Simulation summary

LAK on r2SCAN geometries run on amorphous In-Ga-Zn oxide (In:Ga:Zn = 10:1:1), In atom (bonded to 6 O; 3.62 Å from the defect) at interstitial H (charge +1; as a hydroxyl; nearest metals Zn at 2.5 Å, In at 2.8 Å, In at 2.9 Å, In at 3.0 Å and In at 3.0 Å) (remark: such values missed their lab check, which had only other elements; a learned potential made the glass; the structure isn't a minimum in HSE06; includes a lasting rearrangement of the glass) finished: ¹¹⁵In NQCC (C_Q) = 114 MHz
r²SCAN run on InP in F-43m, #216, ordered alloy formed by replacing 1 out of every 8 In atoms with Ga, electrically neutral F-43m cell of In7GaP8, tensile test along [111], fully relaxed apart from the imposed strain finished: transverse strain perpendicular to the loading direction and to [1-10] at 13.8% tensile strain = -1.9 %, transverse strain perpendicular to the loading direction and to [1-10] at 15% tensile strain = -1.9 %, transverse strain perpendicular to the loading direction and to [1-10] at 17.5% tensile strain = -2.0 %
RPBE//rev-vdW-DF2 run on reaction 5 TiCpCl3(g) + 7 SiH3CH3(g) → Ti5Si3(s) + 5 CpH(g) + 7/2 C2H4(g) + 4 SiH3Cl(g) + 11 HCl(g) (remark: this method missed its lab check, putting depositions too far uphill) finished: electronic energy of reaction = 19.48 eV, Gibbs reaction energy at 200 °C, all gases at 1 bar each = 11.62 eV, Gibbs reaction energy at 300 °C, all gases at 1 bar each = 10.13 eV, Gibbs reaction energy at 400 °C, all gases at 1 bar each = 8.65 eV
r2SCAN+rVV10 run on short-circuited TiC(111)/Hf0.5Zr0.5O2(001)/TiC(111) capacitor with a polar Pca2_1 film and Ti-terminated electrodes, 8 cation planes thick, ordered alloy, rock-salt TiC strained to fit the film, abrupt single-domain model, polarization counted from cubic fluorite, polarized from bottom to top, with one O moved from the film's outermost layer into the electrode at the bottom interface, one per 79 Å², neutral cell (remark: not checked against measurements; an electrode reconstructed; the defect may be spread over several sites; the film became distorted at an interface) finished: shortest vacancy–Zr distance after geometry optimization = 2.03 Å, shortest vacancy–Ti distance after geometry optimization = 2.08 Å, shortest vacancy–O distance after geometry optimization = 2.73 Å, shortest vacancy–C distance after geometry optimization = 2.78 Å, shortest O–Ti separation of the relocated O after relaxation = 2.04 Å, shortest O–C separation of the relocated O after relaxation = 2.96 Å
HSE06 on r2SCAN geometries run on Ga-doped Zn2SnO4 (P4122), 6.25% Ga_Zn, 1.5×10²¹ cm⁻³, periodically repeated neutral dopants, site with 6 O neighbors and point symmetry 2, r2SCAN lattice constants of the pristine host, no SOC (remark: this method missed its lab check; another form is close in energy, and other methods may prefer it) finished: theoretical bandgap shift of the undoped host with the same number of added electrons and a uniform compensating background = -0.165 eV, optical bandgap increase of the undoped host with as many excess electrons in a homogeneous neutralizing background = 1.274 eV, optical effective mass m*_opt of the dopant-free host with as many extra electrons and a uniform neutralizing background = 0.440 m0, unscreened plasma energy ħω_p of the undoped host at the same electron density in jellium = 2.20 eV
HSE run on monoclinic ZrO2 in P2_1/c, #14, substitutional arsenic on the oxygen site (As_{O}), oxygen site having 4 zirconium neighbours, mean distance 2.21 Å, excess of spin-up over spin-down worth 0 μB at charge +3 and 1 μB at charge +2, charge +2 relaxed to a metastable form (remark: it has rearranged away from the named sites; one charge is never the lowest (negative U); from an extrapolated curve; such values missed their lab check) finished: reorganization energy in charge state +2, from the optimized geometry of charge state +3 = 0.74 eV, Huang–Rhys S of the final charge state +2 after a vertical transition at the geometry of charge state +3 = 16
ωB97X-D3(BJ) run on gas-phase proton-transfer reaction PtF6 + PH3 → Pt(PH2)F5 + HF finished: newly formed H–F bond distance in product 2 = 0.93 Å, Mayer bond order of the new H-F bond in the second product = 0.97
r²SCAN run on TiC in Fm-3m, #225, substitutional palladium on the titanium site (Pd_{Ti}) finished: net Bader charge of palladium = 0.53 e, μ(Pd) = 0 Bohr magnetons, closest Pd-C contact = 2.20 Å
RPBE on r2SCAN geometries run on initially bare monoclinic HfO2(-111), then modified (added HCl: 0.8 per nm²), recoil ejection of HfCl from the surface, kick along the outward normal to the group HfCl as a whole with ligands that it shared with its neighbours, which has 6 Hf-O and 2 Cl-Hf bonds to the surface and whose Hf lies 1.82 Å below the highest atom, 1.31 nm² cell at 0 K (remark: not checked against measurements) finished: neutral HfCl removal energy at frozen geometry = 21.25 eV
rev-vdW-DF2 on r2SCAN+rVV10 geometries run on amorphous InGaZnO4, reaction In-O + NH3 → In-NH2 + H-O of one molecule with one In-O bond, lowest found in a search over such bonds (remark: barely checked against measurements; a learned potential made the glass; probably about 0.2 eV too low, to judge by coupled cluster on molecules; the search is unsure in glasses with a metal) finished: ETS (vs. free gas + empty glass) = 1.10 eV
HSE06 on r2SCAN geometries run on amorphous mixed oxide of indium, gallium and zinc in the atomic proportions 1:1:2, Zn atom (bonded to 4 O; 3.07 Å from the defect) at an O vacancy with one H 2.2 Å away (charge -1; as H on metal; the missing O was bonded to 2 Ga and 1 Zn; the metals nearest to the vacant site are Ga at 1.6 Å, Zn at 1.7 Å, Ga at 2.7 Å, Zn at 3.1 Å and Zn at 3.2 Å) (remark: such values missed their lab check; a learned potential made the glass; metals trap two of the electrons, and in HSE06 such forms are almost never as stable as charge +1; includes a lasting rearrangement of the glass) finished: ⁶⁷Zn quadrupole coupling C_Q (eQV_zz/h) = -21.8 MHz
PBEsol on HSE06 geometries run on w-AlN, calcium–zinc defect pair (Ca_{Al}–Zn_{Al}), charge 0, spin 1, about C1 symmetry, nucleus: Zn with 4 N at 1.98 to 2.04 Å, part of the defect, 3.96 Å from the atom with the most spin (remark: the isotropic part lacks core polarization) finished: isotropic part of the zinc-67 hyperfine coupling = -9.97 MHz, ⁶⁷Zn anisotropic hyperfine constant b (A∥ = a + 2b) = 2.64 MHz
r2SCAN ΔSCF on r2SCAN+rVV10 geometries run on hexagonal La2O3(0001) hydroxylated to 10.0 OH groups/nm², Cl atom (bonded to La of the surface; accepting 4 H bonds from O) of reacted SiCl4 (split into Cl3Si (on O) and Cl (on La)), coverage 0.83 × 10¹⁴ cm⁻² (remark: not checked against measurements; one of several forms of this termination; the surface is metastable, as it has a lower form; other products may be lower; a little less sure, as it converged slowly) finished: Cl 2p3/2 XPS chemical shift referenced to the Cl atom bonded to Si in the free SiCl4 molecule = -5.66 eV, screening contribution to the Cl 2p3/2 binding energy shift with respect to Cl bound to Si in gaseous SiCl4 = -1.50 eV
HSE06 on r2SCAN geometries run on amorphous mixed oxide of indium, gallium and zinc in the atomic proportions 5:1:6, O atom (bonded to 4 In; 3.55 Å from the defect) at interstitial H (charge +1; as a hydroxyl; nearest metals Ga at 2.4 Å, In at 2.6 Å, Zn at 2.9 Å, In at 3.1 Å and In at 3.2 Å) (remark: such values missed their lab check; a learned potential made the glass) finished: oxygen-17 quadrupolar coupling C_Q = 3.23 MHz
RPBE on rescaled r2SCAN geometries run on Ti2N in P4_2/mnm, #136, one P atom captured by the Ti monovacancy, P in a Ti vacancy surrounded by 5 Ti and 1 N, N host atoms displaced from ideal sites, vacancy creation included, P supplied by PH3 decomposition to H2, removed Ti to pure Ti (remark: not checked against measurements) finished: solution energy without ZPE correction = 3.04 eV, dissolution energy with r2SCAN zero-point correction = 2.87 eV
HSE run on β-Si3N4, substitutional palladium on the silicon site (Pd_{Si}), charge -1, spin 3/2, about Cs symmetry, nucleus: N with 2 Si at 1.68 Å and 1 Pd at 1.95 Å, 1.95 Å from the atom with the most spin (remark: the ground state is unsure) finished: PAW-sphere p spin population of the atom = 0.239 electrons